Simulation summary

Within r2SCAN, a Bi dopant on a vanadium site (Bi(V)) (site 1 of 3) in HfV₃O₈ (space group Pmmm) (1 of 9 replaced) is found to have a substitution energy E_sub of 4.88 eV.